DFT results

formula; symmetry; case; method; energy of formation [eV per atom]
Ca₂₄PdSn₃O₃₂; #38; -; r²SCANh; -2.9
LaCuTe₂; #14; -; r²SCAN+rVV10; -1.2
La₈Bi₇IO₃₂; #1; no spin; r2SCAN; -2.1
PtCuZn₂; #139; -; r2SCAN; -0.4
Mg₂TeS; #62; -; r2SCAN; -1.3
Pt₅Cu; #139; -; r2SCAN; -0.1
BaLu₂Te₄; #166; -; r²SCAN+rVV10; -1.6
Mg12Cd5SnSe6S12; Cm; -; HSEsol; -1.2
Ba3FeW2O12; C2/c; -; r2SCAN; -2.5
Co₃ZnGe₄; #166; -; r2SCAN; 0.0
Y₁₃N₁₅; #129; -; r2SCAN; -1.8
K2BeSiS4; Fddd; -; r2SCAN; -1.3
ZrTiN₂; #166; -; PBEsol; -1.9
Ta₂VSi₂; #127; -; LDA; -0.6
K₂LaCo₄Ge₄; #139; -; r²SCAN+rVV10; -0.2
Zr₅Ge₄; #193; -; r2SCAN; -0.9